DFT results

amorphous SiO$_2$ surface with 4.1 OH groups per nm², band of the Si-H stretch of SiH bonded to two Cl and O (one mode per cell) at the reacting site after the step O-H* + SiHCl3 → O-SiHCl2* + HCl, supercell cross-section 1.5 nm²; rev-vdW-DF2 (remark: not checked against measurements; one small patch, and a learned potential made the glass; the product may have lower forms); IR intensity per cell with the field normal to the surface: 8.2 km/mol
ZnGaInO$_4$ in #10, pair made of a substitutional F impurity at the O site and a substitutional Li impurity at the Zn site, Ga and Zn ordered in rows, charge +2, spin 1, on the O site with 3 In and 1 Zn at a mean 2.12 Å, about C1 symmetry, nucleus: Zn with 4 O at 1.93 to 1.99 Å, 2.55 Å from the atom with the most spin; hybrid DFT (HSE06) (remark: the isotropic part lacks core polarization); ⁶⁷Zn Fermi contact parameter a: -9.01 MHz; axial hyperfine parameter b(⁶⁷Zn) (where A∥ = a + 2b): 0.95 MHz
the gas-phase dissociative ionization e⁻ + CF3CF=CHF → CHF=CF⁺ + CF3 + 2 e⁻, parent molecule: (Z)-1,2,3,3,3-pentafluoropropene; CCSD(T)//ωB97X-D3(BJ) (remark: a ground state's spin is unsure); thermodynamic threshold (T = 0 K): 14.54 eV
a regular Si-O bond near the interface of SiO2 on the polar faces of GaN, 1.3 Å into the amorphous SiO2 from interface 1, the Ga face, (0001), of GaN against SiO2, total charge 0, reaction: Si-O + H2O → Si-OH + H-O; RPBE (remark: one path at one site in one model; an end point may not be fully relaxed; more than one step, with one saddle converged; not checked against measurements); energy of the transition state with respect to the neutral site plus free H$_2$O: 1.48 eV